Computed values

We ran rev-vdW-DF2 on an ordered monolayer of the phosphonic acid C7H9O3P (R-PO(OH)2 → RPO3H* + H*, R = benzyl, H* on a surface anion) on clean monoclinic WO3(001) (3.69 molecules/nm², 2 per cell) (remark: protons moved, so the layer isn't quite the equation's product) and found that its average number of bonds between adsorbate and surface, N_b is 1 per molecule and its mean molecule–substrate oxygen–tungsten bond distance is 2.17 Å.
We ran rev-vdW-DF2 on an ordered monolayer of the sulfonic acid C6H6O3S (R-SO3H → RSO3* + H*, R = phenyl, H* on a surface anion) on adsorbate-free AlN(10-10) (4.32 molecules/nm², 2 per cell) and found that its average number of bonds between adsorbate and surface, N_b is 1.5 per molecule and its mean molecule–substrate oxygen–aluminum bond distance is 1.85 Å.